compound	symmetry	method	remark	E_form [eV/atom]	measured
WVS2Te2	P3m1	HSE	doubtful: it includes the strain energy of another functional's geometry	-0.57	-
Ba2N2F	C2/c	LDA	doubtful: it includes the strain energy of another functional's geometry	-1.86	-
Cd4MgS3Te2	I-4m2	PET-OMat-S (machine-learned potential)	-	-0.63	-
AuK5I4	C2/m	r2SCAN+SOC	doubtful: it includes the strain energy of another functional's geometry	-1.48	-
chromium gallium carbide	C2/m	PET-OMat-S (machine-learned potential)	-	-0.12	-
Sn3NO4F3	R3	LDA	doubtful: it includes the strain energy of another functional's geometry	-1.59	-
AlGa4P2Sb3	Cm	PET-MAD-S 1.6 (machine-learned potential)	-	-0.33	-
Ag3LiCs2F6	C2	r2SCAN+D4	doubtful: it includes the strain energy of another functional's geometry	-2.04	-
TiZnLu2O6	R-3	MS-B86bl	-	-2.78	-
PtCa2B	R3m	rSCAN	-	-0.45	-
HgMgSe2	P2_1/m	r²SCAN	-	-0.81	-
In7P2Sb5	R3m	GGA-PBEsol	-	-0.06	-
Ni2V3Nb	Fmm2	GGA-PBEsol	-	-0.07	-
RhMo2Ta3	P4/mmm	r²SCAN	-	-0.31	-
Co2CdP2	I4/mmm	HSE	-	-0.11	-
Zn2Au3Ta	P4/mmm	LDA	doubtful: it includes the strain energy of another functional's geometry	-0.19	-
MgGe2Zn4O7	R3m	SOGGA	doubtful: it includes the strain energy of another functional's geometry	-1.33	-
Ga4SiGe3Te4	Cm	r2SCAN+rVV10	-	-0.27	-
Cd2TiO4	C2/m	r²SCAN	-	-2.07	-
Na2Rb4AsP	P-6m2	r²SCAN	-	-0.41	-
Pb3CdS4	Pm-3m	BLYP	-	-0.52	-
Sc3SeS	P2/m	r2SCAN+SOC	-	-1.58	-
IrHf2	I4/mcm	LDA	doubtful: it includes the strain energy of another functional's geometry	-0.65	-
Fr2SbIBr4	I4mm	GGA-PBEsol	-	-1.30	-
CuPt3Mn2	P4/mmm	LDA	doubtful: it includes the strain energy of another functional's geometry	-0.20	-
zirconia	Pnma	GGA-PBEsol	-	-3.51	ZrO2 (phase not stated): formation enthalpy -1097 kJ/mol (298 K)
Sc2N	R-3m	optB88-vdW	doubtful: it includes the strain energy of another functional's geometry	-1.62	-
AlGaIn2Ca	I-4m2	GGA-PBEsol	-	-0.19	-
ZnBeGe2As4	I-42m	vdW-DF3-opt2	doubtful: it includes the strain energy of another functional's geometry	-0.13	-
NiSrGeN	P4/nmm	r2SCAN+rVV10	-	-0.70	-
Li2KAsS4	I-42m	LDA	-	-0.96	-
Al4CuCoIr2	C222	PET-OMat-S (machine-learned potential)	-	-0.60	-